Relaxed structures from a DFT study of the etch step (*Ge)(*Si)Si(OH)2 + H2O(g) + H2O(g) → (*Ge)Si(OH)3 + *SiH + H2O(g) (H2O breaking the Si-Si back bond, with a second H2O as the proton's relay; once the site has reacted with 1 H2O) on Si0.5Ge0.5(100)-(2×1), with one H on each dimer atom

They can include metastable forms, forms that only their symmetry keeps from distorting, and reference structures, such as a clean host or a free molecule. Many lattices were held, and may come from another functional. Learned potentials proposed many of the starting structures, and made any amorphous part.

A slab (28 Ge, 30 H, 4 O and 28 Si atoms), relaxed in r2SCAN+rVV10 with the first 32 atoms held:
90
Lattice="11.0667 0 0 0 11.0667 0 0 0 27.5" pbc="T T F"
H 3.598 0.842 6.015
H 9.121 0.841 6.005
H 4.704 1.916 6.021
H 10.257 1.954 6.036
H 0.807 3.582 6.037
H 6.372 3.599 6.017
H 1.93 4.685 6.029
H 7.483 4.721 6.046
H 9.133 6.326 6.044
H 3.584 6.371 6
H 4.724 7.489 6.036
H 10.237 7.505 6.044
H 0.831 9.102 6.049
H 6.342 9.119 6.042
H 1.928 10.234 6.017
H 7.467 10.225 6.018
Ge 2.767 0 6.959
Ge 8.3 0 6.959
Si 0 2.767 6.959
Ge 5.533 2.767 6.959
Ge 2.767 5.533 6.959
Si 8.3 5.533 6.959
Si 0 8.3 6.959
Si 5.533 8.3 6.959
Si 1.383 1.383 8.343
Ge 6.917 1.383 8.343
Si 4.15 4.15 8.343
Ge 9.683 4.15 8.343
Si 1.383 6.917 8.343
Si 6.917 6.917 8.343
Ge 4.15 9.683 8.343
Ge 9.683 9.683 8.343
Si 2.743 2.801 9.675
Si 0.04 5.517 9.705
Ge 5.527 5.54 9.727
Ge 2.753 8.28 9.746
Si 8.265 8.278 9.69
Si 5.543 11.062 9.716
Ge 0 0.045 9.764
Ge 8.335 2.738 9.792
Ge 4.144 1.408 11.034
Ge 9.645 6.871 11.037
Si 1.376 4.131 11.096
Si 6.934 4.166 11.062
Si 1.398 9.704 11.067
Ge 6.9 9.657 11.126
Si 9.718 1.398 11.237
Ge 4.154 6.922 11.236
Ge 5.571 2.824 12.437
Si 8.232 5.505 12.427
Ge 11.052 8.32 12.377
Si 2.77 11.063 12.37
Si 0.07 2.78 12.544
Ge 2.706 5.477 12.607
Si 5.54 8.336 12.626
Ge 8.327 11.017 12.596
Si 1.452 1.297 13.819
Ge 6.844 1.377 13.931
Ge 9.682 4.221 13.86
Si 6.966 6.884 13.856
Ge 1.287 6.984 13.945
Si 9.771 9.609 13.913
Si 4.071 9.774 13.851
Ge 4.202 4.108 13.982
Si 4.976 0.46 15.12
Ge 8.792 7.795 15.146
Ge 2.244 8.891 15.136
Si 0.494 10.605 15.058
Ge 3.24 2.189 15.163
Ge 8.496 2.593 15.234
Si 10.522 6.056 15.162
Si 5.488 5.687 15.251
H 9.54 1.56 15.713
O 4.457 6.819 15.843
H 5.335 0.068 16.518
H 6.799 4.317 16.534
H 0.166 11.007 16.457
H 2.818 2.504 16.617
H 7.967 3.188 16.569
O 6.146 5.027 16.615
H 10.857 5.654 16.558
H 8.361 8.17 16.58
H 2.592 8.624 16.616
H 4.079 6.56 16.735
H 5.235 8.278 16.998
O 5.408 8.568 17.909
H 5.154 9.497 17.926
H 4.752 5.575 18.346
O 4.018 6.204 18.372
H 4.446 7.053 18.593

A slab (28 Ge, 30 H, 4 O and 28 Si atoms), relaxed in r2SCAN+rVV10 with the first 32 atoms held:
90
Lattice="11.0667 0 0 0 11.0667 0 0 0 27.5" pbc="T T F"
H 3.598 0.842 6.015
H 9.121 0.841 6.005
H 4.704 1.916 6.021
H 10.257 1.954 6.036
H 0.807 3.582 6.037
H 6.372 3.599 6.017
H 1.93 4.685 6.029
H 7.483 4.721 6.046
H 9.133 6.326 6.044
H 3.584 6.371 6
H 4.724 7.489 6.036
H 10.237 7.505 6.044
H 0.831 9.102 6.049
H 6.342 9.119 6.042
H 1.928 10.234 6.017
H 7.467 10.225 6.018
Ge 2.767 0 6.959
Ge 8.3 0 6.959
Si 0 2.767 6.959
Ge 5.533 2.767 6.959
Ge 2.767 5.533 6.959
Si 8.3 5.533 6.959
Si 0 8.3 6.959
Si 5.533 8.3 6.959
Si 1.383 1.383 8.343
Ge 6.917 1.383 8.343
Si 4.15 4.15 8.343
Ge 9.683 4.15 8.343
Si 1.383 6.917 8.343
Si 6.917 6.917 8.343
Ge 4.15 9.683 8.343
Ge 9.683 9.683 8.343
Si 2.744 2.8 9.673
Si 0.033 5.518 9.703
Ge 5.532 5.536 9.729
Ge 2.755 8.282 9.742
Si 8.265 8.275 9.69
Si 5.544 11.06 9.718
Ge 11.061 0.052 9.765
Ge 8.335 2.741 9.796
Ge 4.154 1.415 11.035
Ge 9.638 6.864 11.042
Si 1.36 4.12 11.084
Si 6.94 4.172 11.075
Si 1.399 9.709 11.055
Ge 6.906 9.656 11.127
Si 9.715 1.403 11.246
Ge 4.156 6.922 11.23
Si 2.771 0.001 12.357
Ge 11.043 8.333 12.357
Ge 5.583 2.825 12.452
Si 8.237 5.501 12.457
Si 0.06 2.791 12.56
Ge 2.677 5.485 12.572
Si 5.546 8.331 12.623
Ge 8.315 11.028 12.602
Si 1.453 1.293 13.813
Si 4.087 9.788 13.827
Ge 4.149 4.111 13.945
Ge 9.677 4.219 13.912
Si 6.966 6.892 13.882
Ge 1.255 6.975 13.915
Si 9.763 9.605 13.9
Ge 6.858 1.394 13.966
Si 4.989 0.45 15.133
Ge 2.241 8.894 15.077
Si 0.486 10.601 15.052
Ge 3.243 2.175 15.156
Si 5.533 5.582 15.219
Si 10.52 6.07 15.2
Ge 8.796 7.812 15.172
Ge 8.584 2.512 15.269
H 9.672 1.41 15.368
H 3.865 6.988 15.952
O 6.484 4.677 16.224
O 4.647 6.517 16.268
H 5.317 0.022 16.524
H 2.646 8.554 16.54
H 0.2 10.967 16.468
H 2.812 2.513 16.602
H 10.932 5.686 16.575
H 8.372 8.283 16.57
H 8.261 2.891 16.72
H 6.027 4.053 16.799
H 7.95 5.304 17.408
H 5.618 7.384 17.654
O 8.46 5.874 17.997
H 7.817 6.571 18.214
O 6.267 7.763 18.272
H 5.813 7.804 19.119

A slab (28 Ge, 28 H, 3 O and 28 Si atoms), relaxed in r2SCAN+rVV10 with the first 32 atoms held:
87
Lattice="11.0667 0 0 0 11.0667 0 0 0 27.5" pbc="T T F"
H 3.598 0.842 6.015
H 9.121 0.841 6.005
H 4.704 1.916 6.021
H 10.257 1.954 6.036
H 0.807 3.582 6.037
H 6.372 3.599 6.017
H 1.93 4.685 6.029
H 7.483 4.721 6.046
H 9.133 6.326 6.044
H 3.584 6.371 6
H 4.724 7.489 6.036
H 10.237 7.505 6.044
H 0.831 9.102 6.049
H 6.342 9.119 6.042
H 1.928 10.234 6.017
H 7.467 10.225 6.018
Ge 2.767 0 6.959
Ge 8.3 0 6.959
Si 0 2.767 6.959
Ge 5.533 2.767 6.959
Ge 2.767 5.533 6.959
Si 8.3 5.533 6.959
Si 0 8.3 6.959
Si 5.533 8.3 6.959
Si 1.383 1.383 8.343
Ge 6.917 1.383 8.343
Si 4.15 4.15 8.343
Ge 9.683 4.15 8.343
Si 1.383 6.917 8.343
Si 6.917 6.917 8.343
Ge 4.15 9.683 8.343
Ge 9.683 9.683 8.343
Si 5.536 0.013 9.737
Si 2.747 2.8 9.68
Si 0.056 5.51 9.686
Ge 5.528 5.535 9.728
Ge 2.755 8.271 9.743
Si 8.258 8.29 9.685
Ge 11.064 0.046 9.761
Ge 8.324 2.735 9.794
Ge 9.686 6.894 10.982
Si 1.408 9.707 11.049
Ge 4.155 1.452 11.082
Si 1.366 4.119 11.092
Si 6.933 4.171 11.074
Ge 6.886 9.654 11.141
Si 9.706 1.391 11.232
Ge 4.142 6.897 11.237
Si 8.318 5.509 12.346
Ge 11.052 8.338 12.36
Si 2.782 11.044 12.36
Si 0.067 2.754 12.537
Ge 5.575 2.89 12.535
Ge 2.679 5.461 12.611
Si 5.522 8.305 12.626
Ge 8.309 11.03 12.608
Si 7.05 6.873 13.745
Si 1.419 1.236 13.789
Ge 9.694 4.21 13.837
Ge 1.27 6.987 13.923
Si 9.75 9.602 13.903
Si 4.073 9.754 13.853
Ge 6.838 1.385 13.971
Ge 4.088 4.105 14.082
H 6.338 5.847 14.559
Si 4.966 0.431 15.134
Ge 3.172 2.098 15.149
Si 10.527 6.042 15.145
Ge 8.798 7.77 15.111
Ge 2.231 8.882 15.13
Si 0.463 10.58 15.053
Ge 8.362 2.76 15.269
H 9.311 1.878 16.108
Si 4.331 5.33 16.135
O 4.705 6.932 16.133
H 7.632 3.655 16.304
H 5.632 7.157 16.258
H 0.132 11.013 16.443
H 5.317 0.011 16.523
H 10.848 5.655 16.548
H 8.317 8.138 16.535
H 2.732 2.382 16.599
O 2.772 5.308 16.635
H 2.565 8.576 16.607
H 6.018 4.012 16.859
H 2.444 6.139 16.994
O 5.266 4.515 17.194
